First-principles data

Compound	Case	Functional	Remark	Highest harmonic wavenumber of H [cm-1]	Bader charge of H [e]
H-occupied O vacancy in amorphous In-Ga oxide with In:Ga = 1:5	defect charge +1, Ga–H bond of 1.53 Å, H to nearest O 2.23 Å	r2SCAN meta-GGA	a learned potential made the glass; this method's wavenumbers just missed their lab check	2084	-0.36
H-occupied O vacancy in amorphous Ga-Zn oxide with Ga:Zn = 1:1	defect charge +1, H lying 2.39 Å from the closest O and bound to Ga at 1.66 and 1.92 Å and to Zn at 2.21 Å	r2SCAN meta-GGA	a learned potential made the glass; this method's wavenumbers just missed their lab check	1638	-0.48